* Ge11Sn (No. 1), As_Ge defect (site 9 of 11), 1 in 33: DFT (PBEsol) substitutional energy 0.53 eV
* BaCuMg (No. 189): PET-OMAD-S (machine-learned potential) incompressibility 28 GPa
* (010) ordered GaP0.4As0.2Sb0.4 surface (No. 44), 8.1 Å film: r2SCAN+rVV10 calculated E_g^dir 0.781 eV
* ordered Sn0.5Si0.5O2 (No. 65), Bi_Si defect, 1 in 4: PBEsol+D3 (remark: doubtful: it includes the strain energy of another functional's geometry) substitutional energy 6.30 eV
* (110) Ba3Ge4Pd2 surface (No. 12), 11.9 Å film: DFT (PBEsol) work function φ 3.17 eV
* ordered In0.5Ga0.5Se (No. 160), Al_Ga defect (site 1 of 2), 1 in 8: PBEsol+D3 calculated widest DOS gap near the Fermi level E_F 0.517 eV, calculated HOMO-LUMO gap 0.517 eV
* (100) S2SeY2 surface (No. 71), 12.0 Å film: HSEsol calculated band-gap energy 2.29 eV
* (111) NNi8 surface (No. 225), 12.3 Å film: MACE-MPA-0 (machine-learned potential) γ_surf 2.41 J/m^2